* isolated Ni adatom on Rh(100): r2SCAN+rVV10 (remark: the program warned about an electronic state) energy change on exchange with a surface atom 0.329 eV
* a single Ge adatom on Ir(100): r2SCAN+rVV10 energy change on exchange with a surface atom 1.299 eV
* Co monomer on Cu(100) with a quarter of the first-layer atoms replaced by Zn: r2SCAN+rVV10 (remark: the added element's arrangement is assumed) energy change on exchange with a surface atom -0.407 eV